First-principles data

At the r2SCAN on HSE06 geometries level, the (Zn_Si + Cu_i) complex in Si-I (charge +1, spin 1, about C3v symmetry, nucleus: Si with 4 Si at 2.35 to 2.38 Å and 1 Cu at 2.55 Å, 2.35 Å from the atom with the most spin, mean of 3 alike) (remark: the ground state is unsure; probably depends on the cell's size) shows a Voronoi atomic spin population ρ of 0.009 electrons.